{"formula": "amorphous InGaZnO4 of low density (5.24 g/cm³)", "case": "O atom (bonded to 1 In, 1 Ga and 1 Zn; 3.00 Å from the defect) at an O vacancy (charge +2; the missing O was bonded to 2 Ga and 2 Zn; nearest metals Zn at 1.8 Å, Zn at 2.5 Å, Ga at 2.5 Å, Ga at 2.6 Å and Zn at 3.5 Å)", "xc": "r²SCAN", "remark": "such values missed their lab check; a learned potential made the glass; includes a lasting rearrangement of the glass", "quadrupole coupling C_Q of ¹⁷O [MHz]": 3.18, "field-gradient asymmetry η": 0.58}